Computed values

enargite-type copper thiophosphate, neutral vacancy on the Cu sublattice (site 1 of 2), supercell size: 32 atoms
functional: TPSS
remark: doubtful
total magnetization of the cell: 0.001 μB
largest on-site spin moment: 0.000 μB